Calculations on Hf2PtGe (space group No. 11) with r2SCAN yield a calculated density of 13.72 g/cm³, a nearest-neighbor distance averaged over all atoms of 2.666 Å, a unit cell dimension a of 5.406 Å, a b-axis lattice constant of 3.846 Å, a c of 7.713 Å and a conventional unit-cell parameter β of 109.4 degrees.